Within optB88-vdW, a neutral N interstitial in Sr5Ge2Si (I4/mcm) (32-atom cell) is found to have a density of states within about 0.4 eV of the Fermi level of 0.630 states/eV per atom.
An In substitutional on Sc (In_{Sc}) (next to 4 As and 2 S) in orthorhombic Sc4As3S (Cmmm) (1-in-16 replacement) was studied in DFT (r2SCAN), where its density of states within about 0.4 eV of the Fermi level equals 0.287 states/eV per atom.
Within r2SCAN+rVV10, a Mo substitutional on Ti (Mo_{Ti}) (site 1 of 3) in tetragonal Ti3HfC2N2 (P4mm) (1-in-12 replacement) is found to have a density of states within about 0.4 eV of the Fermi level of 0.304 states/eV per atom.
Within hybrid DFT (HSE06), tetragonal Ni9Co3Fe4 (P-4m2) is found to have a density of states within about 0.4 eV of the Fermi level of 0.210 states/eV per atom, a spin polarisation near the Fermi level of -11.11 % and a largest spin moment on one atom of 3.518 μB.